First-principles data

When an ultrathin sheet of WS2 (tungsten disulfide) (isotropic in-plane strain of -2%) is calculated with DFT-PBE, the work function is 5.48 eV.
When an ultrathin sheet of Ga2STe2 (in the Sb2STe2 lattice) is calculated with DFT-PBEsol (remark: doubtful), the work function is 6.06 eV.
When an ultrathin sheet of C (carbon) (isotropic in-plane strain of +0.5%) is calculated with DFT-HSE06 (remark: doubtful), the work function is 4.31 eV.
We ran MS2 on an ultrathin sheet of TiPbSe2Te2 (remark: doubtful) and found that its work function is 5.32 eV.
When a sheet of TaTeSe is calculated with DFT-PBEsol, the work function is 5.01 eV.
When an ultrathin sheet of ordered W0.5Mo0.5Te2 (isotropic in-plane strain of +4%) is calculated with revPBE, the work function is 4.54 eV.
When an ultrathin sheet of MoZrTaTe6 is calculated with WC, the work function is 4.73 eV.
When an ultrathin sheet of TbLaTe6 (isotropic in-plane strain of -0.8%) is calculated with DFT-r2SCAN (remark: doubtful), the work function is 4.90 eV.